Computed values

Crystal & Symmetry & Functional & Result \\
\hline
rhombohedral Rb$_{2}$K$_{2}$BeP$_{2}$ & R-3m & hybrid DFT (HSE06) & calculated least direct gap 1.79 eV \\
HfSnS3 & R-3 & r²SCAN+rVV10 & electron effective mass 0.61 electron masses \\
cubic In$_{2}$WN$_{4}$ & Fd-3m & DFT (r2SCAN) & volume 12.8 Å³ per atom \\
beta-Rb$_{2}$C$_{2}$O$_{4}$ & - & hybrid DFT (HSE06) & calculated least direct gap 4.75 eV; density 3.25 g/cm³ \\
tetragonal Na$_{3}$NbS$_{4}$ & I-42m & hybrid DFT (HSE06) & calculated band gap 3.38 eV \\
monoclinic Rb$_{2}$PbGeBr$_{6}$ & P2$_{1}$ & hybrid DFT (HSE06) & calculated band gap 2.84 eV \\
tetragonal LiGaSiTe$_{4}$ & I-4 & r²SCAN+rVV10 & volume 30.4 Å³ per atom \\
trigonal MgCd$_{2}$P$_{2}$ & P-3m1 & DFT (r2SCAN) & volume 20.6 Å³ per atom \\